Computed values

the gas-phase ligand exchange TaF5 + Al(CH3)2Cl → TaClF4 + Al(CH3)2F | ωB97X-D3(BJ) | distance between the Ta and F atoms of the reacting bond in the first reactant 1.85 Å | BO_Mayer(Ta–F) of the reacting bond in reactant 1 1.07 | Ta Hirshfeld charge (first reactant) 1.04 e | Al–Cl bond length (reacting bond, second reactant) 2.11 Å | Al-Cl Mayer BO (reacting bond, reactant 2) 1.14 | Hirshfeld partial charge on the Al atom of the second reactant 0.58 e
reactant adduct in the vapor-phase protolysis step TaF5 + H2O2 → Ta(OOH)F4 + HF, S = 0 | ωB97X-D3(BJ) | Ta–F distance (bond broken in the reaction) 1.91 Å | MBO of the Ta–F bond that breaks in the reaction 0.90 | H–O distance (bond broken in the reaction) 0.98 Å | MBO of the H–O bond that breaks in the reaction 0.94 | Ta–O separation for the bond created by the reaction 2.30 Å | Mayer bond order for the tantalum–oxygen bond established in the course of the reaction 0.36